crystal	symmetry	theory	result
HgInCl	No. 139	HSE06	bandgap calculated with spin–orbit coupling (SOC) 0.00 eV
PdPt6Sb2	No. 71	r²SCAN	shortest Pt–Sb distance 2.64 Å; shortest Pd–Pt distance 2.81 Å